Formula & Case & Method & Remark & Result \\
\hline
amorphous Si2N2O terminated with 1.7 NH2, 3.4 OH and 3.4 NH per nm² & Br atom (no bond to the surface; accepting 3 H bonds from N, accepting an H bond from O) of reacted HBr (split into Br (with no bond to the surface) and H (on N)), 0.85 nm⁻² coverage & r2SCAN+rVV10 & one small patch, and a learned potential made the glass; the surface is metastable, as it has a lower form; other products may be lower & shortest HB length rHB (H to acceptor, accepted from N–H) 2.08 angstrom; hydrogen-bond distance to the H of the donor O–H group 2.44 angstrom; Δz above the uppermost heavy atom of the adsorbate-free surface 0.3 angstrom \\
amorphous Ta2O5 with 4.7 OH per nm² & Cl atom (no bond to the surface; accepting 3 H bonds from O) of reacted SiMe3Cl (split into C3H9Si (on O) and Cl (with no bond to the surface)), coverage 0.79 per nm² & r2SCAN+rVV10 & one small patch, and a learned potential made the glass; the surface is metastable, as it has a lower form; other products may be lower & shortest HB length rHB (H to acceptor, accepted from O–H) 1.91 angstrom; Δz above the uppermost heavy atom of the adsorbate-free surface 0.9 angstrom \\